Ru(0001), with a quarter layer of O in hcp hollows (2×2), C atom (bonded to 3 H and N; one of 2 alike) of intact adsorbed SiH3(NMe2), coverage 0.99 per nm²
functional: PBEsol ΔSCF on r2SCAN+rVV10 geometries
remark: its lab check passed, but had no case like this; at best metastable, as a reacted form is lower
carbon 1s electron binding energy below the Fermi level after calibration against a single experimental peak: 285.26 eV

gas-phase reaction Al(allyl)Cl2 → AlCl2 + allyl
functional: a collision-limit estimate on CCSD(T)//PBE0-D3(BJ)
remark: not checked against measurements; the program warned about an electronic state
upper bound on log10(k∞/s⁻¹) at 200 °C: -12.3
upper bound on log10(k∞/s⁻¹) at 300 °C: -6.9
upper bound on log10(k∞/s⁻¹) at 400 °C: -3.1

near-interfacial (V_O + Cl) defect in the a-Al2O3/bixbyite In2O3(001) heterostructure, distance from interface 1 into the amorphous Al2O3: 1.9 Å
functional: HSE06
remark: one site in one model
net spin magnetic moment in charge state +1: 0.00 Bohr magnetons
minimum bond length at the Cl atom (Cl–Al bond), charge state +1: 2.191 Å
IAO charge of the Cl atom, charge state +1: -0.14 e

gaseous Rh(hfac)(CO), name: carbonyl(hexafluoroacetylacetonato)rhodium
functional: r2SCAN-D4//ωB97X-D3(BJ)
singlet–triplet electronic energy gap (ET − ES): 0.38 eV

Hf0.5Zr0.5O2 (polar orthorhombic, No. 29) doped with Y and Nb on 12.5% and 12.5% of the cation sites respectively, zero stress, single Hf12Zr12Y4Nb4O64 SQS, lowest-energy unconstrained switching path found, 32 f.u. reversed
functional: PBEsol
remark: not checked against measurements
ferroelectric switching barrier: 22.3 meV per formula unit

atomic fluorine on bare m-ZrO2(-111), 0.75 adsorbates per nm²
functional: r2SCAN+rVV10
shortest bond from adsorbate F to surface Zr: 2.06 Å

anatase TiO2 (I41/amd), Mg on Ti's site next to N on O's site, in its lowest form at each charge
functional: r2SCAN
remark: the pair may not be bound; not checked against measurements
charge-state transition level (0/3-) referenced to the VBM: 1.62 eV
pressure coefficient of ε(0/-3) − EV: -13 meV/GPa
rate of change with pressure of EC − ET for the (0/-3) level: 9 meV/GPa

a shorted capacitor of polar (Pca21) Hf0.5Zr0.5O2 (001) between Si-ended MoSi2(001) electrodes, 8 cation planes thick, ordered alloy, tetragonal MoSi2 strained to fit the film, abrupt single-domain model, polarization counted from cubic fluorite
functional: TASK on r2SCAN+rVV10 geometries
remark: the same calculation in HSE06 missed its lab check
n-type Schottky barrier with polarisation pointing away from the interface: 1.86 eV
electron barrier height for polarization directed toward the interface: 2.64 eV
hole Schottky barrier height with polarization pointing away from the interface: 3.51 eV
hole barrier Φh at the interface with positive bound polarization charge: 2.72 eV

3C-silicon carbide (F-43m, No. 216), In_Si defect, in the q = -1 charge state
functional: r2SCAN
isotropic on-site force constant of In: 20.6 eV/Å²

fluorinated wurtzite ZnO(10-10), with 11.9 F per nm², reaction Zn* + F* + CH3OH(g) → Zn(OCH3)* + HF(g) at a top Zn atom (originally bonded to 4 F and 1 O), 1.34 nm² cell
functional: HSE06-D3(BJ)//r2SCAN+rVV10
remark: not checked against measurements; the surface is metastable, as it has a lower form
reaction energy of ligand uptake: -0.06 eV

a single Mo adatom at a close-packed step of Mo(110)
functional: PBEsol
adatom energy at the step bottom relative to the terrace: -0.640 eV

Si-terminated bare CoSi2(111) surface (outermost trilayer Si-Co-Si), surface Co atom (bonded to 7 Si, and to O of the adsorbate; 0.5 Å below the adsorbate-free surface's top heavy atom) beside intact adsorbed OH, adsorbate coverage of 0.91 per nm²
functional: RPBE ΔSCF on r2SCAN+rVV10 geometries
remark: its lab check passed, but had no case like this
Co 2p3/2 relative binding energy (substrate line set to zero): -0.35 eV

methylated amorphous SiO2 (a model of SiOCH), with 2.8 Si-CH3 and 1.4 OH per nm², reaction O-H* + SiMe2(tBu)(NMe2) → O-SiMe2(tBu)* + HNMe2 (SiMe2(tBu)(NMe2) = (tert-butyl)(dimethylamino)dimethylsilane), 1.45 nm² cell
functional: rev-vdW-DF2//r2SCAN+rVV10
remark: r2SCAN+rVV10 missed its lab check on barriers; one patch of a glass that a learned potential made; the slab may have a lower form
energy barrier with respect to the adsorbed state: 0.59 eV
energy of the transition state with respect to the separated reactants: -0.23 eV

gas-phase reaction CH3CHCH2 → CH2CHCH2 + H
functional: r2SCAN-D4//PBE0-D3(BJ)
reaction enthalpy ΔrH at T = 298 K: 338.1 kJ mol⁻¹

disordered RuO2 layer on Ru(0001), with 3.8 OH per nm² (a model of ruthenium's native oxide), reaction HfCl4 → HfCl3* + Cl* at a full inhibitor layer of bis(dimethylamino)dimethylsilane (bound by SiMe2(NMe2)2 + H* → SiC4H12N* + C2H7N; 1.9 per nm²), 1.57 nm² cell
functional: r2SCAN+rVV10
remark: not checked against measurements; one patch of a glass that a learned potential made
ΔE, separated reactants → adsorbed products: -1.93 eV

fluorine substituting for oxygen in amorphous In2O3, former O site (4 × In, originally 2.10, 2.18, 2.21, 2.22 Å), EF at CB edge, vs. 1/2 F2 and 1/2 O2
functional: HISS
remark: a learned potential made the glass; not checked against measurements; one site in one model; includes a lasting rearrangement of the glass
formation energy in charge state -1: 0.86 eV

amorphous In-Ga-Zn-O (In:Ga:Zn = 4:2:3), O atom (bonded to 1 In and 2 Ga at 1.84 to 2.12 Å), melt-quench model no. 5, without defects
functional: LAK on r2SCAN geometries
remark: such values missed their lab check; a learned potential made the glass
¹⁷O quadrupolar coupling constant C_Q: 4.98 MHz

Mg on Cu's site in amorphous Cu50Ta50, mean over sites
functional: PBEsol on r2SCAN geometries
remark: not checked against measurements; a learned potential made the glass; only 2 sites gave a value
formation energy of the substitutional atom, bulk Mg and Cu references: 0.81 eV

reaction of the GeO2 model cluster Ge(OH)3-OGe(OH)3 with two molecules of HF in water that breaks the Ge–O bond, 3 extra explicit H2O, [preassociated etchant] = 1 M, associative mechanism
functional: ωB97M-V/SMD//B3LYP-D4
remark: this method missed its lab check
electronic energy of the post-reaction complex with respect to the separated reactants: -90.1 kJ mol⁻¹

amorphous InGaZnO4 quenched at 3 K/ps, In atom (neighbours O at 2.05, 2.11, 2.13, 2.17, 2.42 and 2.43 Å; nearest metal Ga at 3.10 Å; 5.82 Å from the defect) at an O vacancy holding one H (charge 0; as H on metal; the missing O was bonded to 2 In, 1 Ga and 1 Zn; nearest metals Zn at 1.9 Å, Ga at 1.9 Å, In at 2.0 Å, In at 2.4 Å and Zn at 3.2 Å)
functional: HSE06 on r2SCAN geometries
remark: a learned potential made the glass; it may ionize in a larger cell; this form is never the stable one in HSE06
integrated s spin density within the atom's PAW sphere: 0.002 electrons
spin-up minus spin-down p occupancy of the atom's PAW sphere: 0.002 electrons
d-orbital spin population in the atom's PAW sphere: 0.001 electrons

gaseous WF2Cl, name: chlorodifluorotungsten
functional: ωB97M-V//ωB97X-D3(BJ)
remark: not checked against measurements
vertical IE: 8.82 eV
vertical electron affinity EA_v: 1.29 eV
adiabatic electron affinity: 1.35 eV
VDE of the anion: 1.43 eV

clean monoclinic HfO2(-111) surface, C atom (bonded to 2 H, C and Al, and to Hf of the surface) of intact adsorbed AlEt3, adsorbate coverage of 0.76 per nm²
functional: r2SCAN+rVV10
minimum bond distance r_min(C–H): 1.10 Å
maximum C–H bond length: 1.11 Å
d(C–C): 1.53 Å
C-Al bond distance: 2.11 Å
adsorbate–surface C–Hf bond length: 2.63 Å
vertical distance above the highest heavy atom of the adsorbate-free surface: 1.7 Å

tetragonal MgPt5As (P4/mmm, No. 123), DFT-r2SCAN optimised crystal structure
functional: PBEsol
G/A (ballistic) across (001): 0.443 ×10¹⁵ S/m²
G/A (ballistic) across (100): 0.459 ×10¹⁵ S/m²
G/A (ballistic) across (110): 0.471 ×10¹⁵ S/m²
G/A (ballistic) across (101): 0.466 ×10¹⁵ S/m²
G/A (ballistic) across (111): 0.473 ×10¹⁵ S/m²

theta-alumina (C2/m, No. 12), H_i-H_i pair, charge 0, Cs symmetry, local vibrational mode: the 2nd highest of 5, mainly a rattling of the whole H2 molecule
functional: PBEsol at r2SCAN's lattice
ν_harm: 1264 1/cm